Calculated properties

As measured, K3MoF6 (Fm-3m) has a density of 3.23 g/cm³ ((NH4)3FeF6 type).
Q: What does r²SCAN+U give for K₃MoF₆ (potassium hexafluoromolybdate(III)) in Fm3̄m?
A: The mass density is 2.96 g/cc and the formation energy with respect to competing phases is 55 meV/atom.

Q: What does r²SCAN+rVV10 give for YInTe₃ in Cmc2₁?
A: The formation energy is -1.03 eV per atom.

Q: What does DFT-r2SCAN give for the (213̄0) surface plane of Zr₅CuSb₃ in P6₃/mcm?
A: The electron work function is 3.99 eV.

Q: What does DFT-r2SCAN give for the (213) surface plane of Ni₃Zn in I4/mmm?
A: The surface energy per unit area is 2.08 J/m2.